According to PET-OMAD-S (machine-learned potential), NbRu2Al (P4/mmm) has a VRH shear modulus G of 115.5 GPa, a modulus of elasticity (Hill average) of 295.2 GPa, an elastic stiffness coefficient c11 of 373.4 GPa, an elastic stiffness coefficient c12 of 159.8 GPa, an elastic stiffness coefficient c13 of 134.2 GPa and an elastic stiffness coefficient c33 of 397.3 GPa.